First-principles data

Formula; System; Functional; Remark; Result
SiO2(101) surface (α-cristobalite) bearing 4.9 OH/nm² as single silanols; reaction O-H* + SiMe3(NC4H8) → O-SiMe3* + pyrrolidine (first ligand exchange), 1.63 nm² surface cell; ωB97M-V//r2SCAN+rVV10 with a CCSD(T) cluster correction; "not checked against measurements; the by-product is still bonded"; reaction energy ΔE, separated reactants → adsorbed products (before desorption) -0.63 eV
amorphous Si3N4, surface groups: 4.3 NH2/nm² + 4.3 NH/nm²; "reaction N-H* + MoCl5 → N-MoCl4* + HCl at a full inhibitor layer of benzoic acid (bound by PhCOOH + NH2* → C7H5O2* + NH3; 4.3 per nm²), 1.16 nm² supercell"; optB88-vdW//r2SCAN+rVV10; "not checked against measurements; its edge-sharing tetrahedra may be unusually reactive; one patch of a glass that a learned potential made; the by-product is still bonded; the slab has a lower form"; ΔE_rxn from separated reactants to the byproduct-bound intermediate 1.50 eV
decomposition step of surface-bound cyclic C(CH2CH2)CHCHCHCH to cyclic C(CHCH2)CHCHCHCH plus adsorbed H on Ru(10-11); -; r2SCAN+rVV10//rev-vdW-DF2; not checked against measurements; surface reaction energy ΔE, each adsorbate in its own cell -0.83 eV
surface reaction (CH3)3CN_ads → CH3C(CH2)(CH3)N_ads + H_ads on single-crystal W(110); -; rev-vdW-DF2; not checked against measurements; surface reaction energy ΔE, each adsorbate in its own cell -0.32 eV